Calculated properties

formula, system, theory, remark, result
amorphous InGaZnO4 of low density (5.24 g/cm³), "Ga atom (bonded to 4 O; 3.35 Å from the defect) at an O vacancy holding two H (charge +2; as one H on metal and a hydroxyl; the missing O was bonded to 2 In and 2 Zn; nearest metals Zn at 1.9 Å, Zn at 2.0 Å, In at 2.3 Å, In at 2.7 Å and Ga at 3.5 Å)", LAK on r2SCAN geometries, such values missed their lab check; a learned potential made the glass, quadrupole coupling C_Q of ⁷¹Ga 12.2 MHz
amorphous phase of In-Ga-Zn-O with 1:3:2 cation stoichiometry, "Ga atom (bonded to 4 O; 2.77 Å from the defect) at interstitial H (charge +1; as a hydroxyl; nearest metals Ga at 2.5 Å, Zn at 2.6 Å, Zn at 2.6 Å, Zn at 2.7 Å and Zn at 2.7 Å)", r²SCAN, such values missed their lab check; a learned potential made the glass, quadrupole coupling C_Q of ⁷¹Ga 11.0 MHz; field-gradient asymmetry η 0.69
In-Ga-O in the amorphous phase (In:Ga at. ratio 1:2), "Ga atom (bonded to 4 O; 3.15 Å from the defect) at interstitial H (charge -1; as a hydroxyl; nearest metals In at 2.4 Å, In at 2.7 Å, In at 2.7 Å, In at 2.8 Å and In at 3.0 Å)", r²SCAN, "such values missed their lab check; a learned potential made the glass; it may ionize in a larger cell; metals trap two of the electrons, and in HSE06 such forms are almost never as stable as charge +1; includes a lasting rearrangement of the glass", quadrupole coupling C_Q of ⁷¹Ga -6.2 MHz; field-gradient asymmetry η 0.31
Ga-Zn-O in the amorphous phase (Ga:Zn at. ratio 2:1), "Ga atom (bonded to 5 O at 1.86 to 1.97 Å), non-defective cell, melt-quench realization 2", r²SCAN, such values missed their lab check; a learned potential made the glass, quadrupole coupling C_Q of ⁷¹Ga 15.1 MHz; field-gradient asymmetry η 0.88
amorphous Ga-Zn oxide (Ga:Zn = 5:1), "Ga atom (bonded to 4 O at 1.80 to 1.92 Å), defect-free, quenched sample 1", HSE06 on r2SCAN geometries, such values missed their lab check; a learned potential made the glass, quadrupole coupling C_Q of ⁷¹Ga 17.3 MHz
In-Ga-O in the amorphous phase (In:Ga at. ratio 1:5), "Ga atom (bonded to 4 O at 1.79 to 1.90 Å), non-defective cell, melt-quench realization 1", r²SCAN, such values missed their lab check; a learned potential made the glass, quadrupole coupling C_Q of ⁷¹Ga -22.8 MHz; field-gradient asymmetry η 0.40
amorphous In-Ga-Zn oxide (In:Ga:Zn = 2:2:1), "Ga atom (bonded to 4 O; 2.27 Å from the defect) at interstitial H (charge +1; as a hydroxyl; nearest metals Ga at 2.3 Å, Ga at 2.3 Å, Zn at 2.4 Å, Zn at 2.5 Å and In at 2.6 Å)", LAK on r2SCAN geometries, such values missed their lab check; a learned potential made the glass; includes a lasting rearrangement of the glass, quadrupole coupling C_Q of ⁷¹Ga 17.5 MHz
Ga-Zn-O in the amorphous phase (Ga:Zn at. ratio 1:1), "Ga atom (bonded to 4 O; 3.57 Å from the defect) at an O vacancy holding one H (charge +1; as H on metal; the missing O was bonded to 2 Ga and 2 Zn; nearest metals Zn at 1.8 Å, Zn at 2.0 Å, Ga at 2.5 Å, Zn at 3.0 Å and Ga at 3.0 Å)", HSE06 on r2SCAN geometries, such values missed their lab check; a learned potential made the glass, quadrupole coupling C_Q of ⁷¹Ga -13.9 MHz
amorphous Ga2O3, "Ga atom (neighbours O at 1.82, 1.89, 1.90, 2.04 and 2.16 Å; nearest metal Ga at 3.03 Å; 2.69 Å from the defect) at interstitial H (charge +1; as a hydroxyl; nearest metals Ga at 2.4 Å, Ga at 2.5 Å, Ga at 2.7 Å, Ga at 3.1 Å and Ga at 3.3 Å)", r²SCAN, such values missed their lab check; a learned potential made the glass; includes a lasting rearrangement of the glass, quadrupole coupling C_Q of ⁷¹Ga 21.4 MHz; field-gradient asymmetry η 0.31
amorphous phase of In-Ga-Zn-O with 1:4:1 cation stoichiometry, "Ga atom (bonded to 4 O; 3.70 Å from the defect) at an O vacancy (charge 0; the missing O was bonded to 3 Ga; nearest metals Ga at 1.5 Å, Ga at 1.7 Å, Ga at 2.3 Å, Ga at 3.1 Å and Zn at 3.1 Å)", r²SCAN, "such values missed their lab check; a learned potential made the glass; the sign means little, as η is near 1", quadrupole coupling C_Q of ⁷¹Ga -27.5 MHz; field-gradient asymmetry η 0.92
amorphous phase of In-Ga-Zn-O with 1:2:1 cation stoichiometry, "Ga atom (bonded to 4 O; 3.02 Å from the defect) at interstitial H (charge -1; as H on metal; nearest metals Ga at 1.7 Å, Zn at 1.7 Å, Ga at 2.5 Å, Zn at 2.7 Å and Ga at 3.0 Å)", HSE06 on r2SCAN geometries, such values missed their lab check; a learned potential made the glass; usually not the lowest form at this charge; includes a lasting rearrangement of the glass, quadrupole coupling C_Q of ⁷¹Ga -23.0 MHz
Ga-Zn-O in the amorphous phase (Ga:Zn at. ratio 1:5), "Ga atom (bonded to 4 O; 3.25 Å from the defect) at interstitial H (charge -1; as a hydroxyl; nearest metals Zn at 2.4 Å, Zn at 2.4 Å, Zn at 2.4 Å, Ga at 2.9 Å and Zn at 2.9 Å)", HSE06 on r2SCAN geometries, "such values missed their lab check; a learned potential made the glass; metals trap two of the electrons, and in HSE06 such forms are almost never as stable as charge +1", quadrupole coupling C_Q of ⁷¹Ga 11.0 MHz
amorphous In-Ga-Zn oxide (In:Ga:Zn = 4:1:1), "Ga atom (bonded to 5 O; 3.93 Å from the defect) at interstitial H (charge -1; as a hydroxyl; nearest metals In at 2.4 Å, In at 2.5 Å, In at 2.8 Å, In at 2.9 Å and In at 2.9 Å)", LAK on r2SCAN geometries, "such values missed their lab check; a learned potential made the glass; it may ionize in a larger cell; metals trap two of the electrons, and in HSE06 such forms are almost never as stable as charge +1; includes a lasting rearrangement of the glass; the sign means little, as η is near 1", quadrupole coupling C_Q of ⁷¹Ga -16.3 MHz
In-Ga-O in the amorphous phase (In:Ga at. ratio 1:1), "Ga atom (bonded to 5 O at 1.85 to 2.11 Å), non-defective cell, melt-quench realization 2", r²SCAN, such values missed their lab check; a learned potential made the glass, quadrupole coupling C_Q of ⁷¹Ga 15.2 MHz; field-gradient asymmetry η 0.60